Computed values

Q: What does PBEsol give for the (11-20) surface plane of Y₂PdAs₂ [P6₃mc, #186] (6.4 Å film) (remark: doubtful: the gap is so narrow that the bands may be crossed or inverted)?
A: The theoretical VBM–CBM gap is 0.12 eV.

Q: What does MACE-MPA-0 (machine-learned potential) give for C₂SiGe₅ [Pm, #6] (remark: doubtful: it relaxed to a cell whose proportions differ from the given one's by over 8%)?
A: The cell volume per atom is 16.5 Å3/atom.